Calculated properties

crystal & space group & case & theory & DOS within ~0.4 eV of E$_{F}$ [states/eV per atom] \\
\hline
hafnium zirconium titanium nitride (HfZr$_{2}$TiN$_{4}$) & P$\bar{6}$m2, No. 187 & titanium-site tungsten, site fraction 1/4 & r²SCAN & 0.309 \\
HfNbCSn & P-3m1 & neutral Hf vacancy, 32-atom cell & mBEEF & 0.374 \\
Pt$_{3}$Cu$_{2}$In intermetallic & C2/m, No. 12 & platinum-site nickel (next to 6 Cu, 2 In and 4 Pt), site fraction 1/18 & HSE12s & 0.266 \\
Au$_{2}$Cu intermetallic & I4/mmm, No. 139 & - & GGA-PBEsol & 0.284 \\